ωB97M-V//ωB97X-D3(BJ) predicts that gaseous Mo(CF3)F5 (name: pentafluoro(trifluoromethyl)molybdenum) has an energy change on relaxation and rearrangement of the cation after vertical ionization of -3.96 eV and an energy of the relaxed anion relative to the anion at the neutral geometry of -0.74 eV. ωB97M-V//ωB97X-D3(BJ) predicts that gaseous SiMe3(SH) (name: trimethyl(sulfanyl)silane) has an E(cation, optimized) − E(cation, neutral geometry) of -0.28 eV. ωB97M-V//ωB97X-D3(BJ) predicts that gaseous CF3C≡CH (name: 3,3,3-trifluoropropyne) has an E(cation, optimized) − E(cation, neutral geometry) of -0.29 eV. ωB97M-V//ωB97X-D3(BJ) gives gaseous Nb(NtBu)(NEt2)2 (name: (tert-butylimido)bis(diethylamido)niobium) an energy change on relaxation and rearrangement of the cation after vertical ionization of -0.47 eV and an energy of the relaxed anion relative to the anion at the neutral geometry of -0.08 eV. ωB97M-V//ωB97X-D3(BJ) predicts that gaseous BF(NH3) (name: amminefluoroboron) has an E(cation, optimized) − E(cation, neutral geometry) of -2.50 eV. ωB97M-V//ωB97X-D3(BJ) predicts that gaseous HfMe2 (name: dimethylhafnium) (remark: the spin-orbit correction may lower a closed shell slightly too much) has an E(cation, optimized) − E(cation, neutral geometry) of -0.24 eV and an energy of the relaxed anion relative to the anion at the neutral geometry of -0.04 eV. ωB97M-V//ωB97X-D3(BJ) predicts that gaseous Ru(allyl)I(CO) (name: (allyl)(carbonyl)iodoruthenium) has an E(cation, optimized) − E(cation, neutral geometry) of -0.34 eV and an energy of the relaxed anion relative to the anion at the neutral geometry of -1.00 eV. ωB97M-V//ωB97X-D3(BJ) gives gaseous SnMe3(CH2SiMe3) (name: trimethyl(trimethylsilylmethyl)tin) an E(cation, optimized) − E(cation, neutral geometry) of -0.81 eV. ωB97M-V//ωB97X-D3(BJ) gives gaseous YCl2(OiPr) (name: dichloro(isopropoxo)yttrium) an E(cation, optimized) − E(cation, neutral geometry) of -0.77 eV and an energy of the relaxed anion relative to the anion at the neutral geometry of -0.15 eV. ωB97M-V//ωB97X-D3(BJ) gives gaseous Rh(SiH3)(CO)2 (name: dicarbonyl(silyl)rhodium) an E(cation, optimized) − E(cation, neutral geometry) of -0.31 eV and an energy of the relaxed anion relative to the anion at the neutral geometry of -0.24 eV. ωB97M-V//ωB97X-D3(BJ) predicts that gaseous FeH2(CO) (name: carbonyldihydridoiron) (remark: a ground state's spin is unsure) has an energy change on relaxation and rearrangement of the cation after vertical ionization of -2.69 eV. ωB97M-V//ωB97X-D3(BJ) gives gaseous MoH2Cl4 (name: tetrachlorodihydridomolybdenum) (remark: the neutral has a lower form) a cation total energy change from the neutral's equilibrium geometry to its own (a weakly bound complex of fragments) of -3.06 eV and an anion energy change on relaxation from the neutral geometry (with rearrangement) of -0.79 eV. ωB97M-V//ωB97X-D3(BJ) predicts that gaseous SnCl4(py) (name: tetrachloro(pyridine)tin) (remark: DFT may falsely share the charge between the ion's pieces) has a cation total energy change from the neutral's equilibrium geometry to its own (a weakly bound complex of fragments) of -1.12 eV. ωB97M-V//ωB97X-D3(BJ) predicts that gaseous CHCl (name: chloromethylene) (remark: a ground state's spin is unsure) has an E(cation, optimized) − E(cation, neutral geometry) of -0.65 eV and an energy of the relaxed anion relative to the anion at the neutral geometry of -0.27 eV. ωB97M-V//ωB97X-D3(BJ) predicts that gaseous thd (name: the neutral radical of the 2,2,6,6-tetramethyl-3,5-heptanedionato ligand) has an energy change on relaxation and rearrangement of the cation after vertical ionization of -3.31 eV and an energy of the relaxed anion relative to the anion at the neutral geometry of -0.49 eV. ωB97M-V//ωB97X-D3(BJ) predicts that gaseous W(NH2)2 (name: diamidotungsten) (remark: a ground state's spin is unsure) has an E(cation, optimized) − E(cation, neutral geometry) of -0.92 eV and an energy of the relaxed anion relative to the anion at the neutral geometry of -0.08 eV.